Simulation summary

## SiO<sub>2</sub>(101) (α-cristobalite, 4.9 single silanols/nm²), band of the bend of OH bonded to Hf and Si (one mode per cell) at the reacting site after the step O-SiMe3* + HfCl4 → O-HfCl3* + SiMe3Cl (earlier: SiMe3(NMe2) binds at O-H and loses NMe2 as HNMe2), 1.6 nm² cell
rev-vdW-DF2 results
remark: such values missed their lab check in r2SCAN+rVV10; the product may have lower forms
harmonic frequency: 1124 cm-1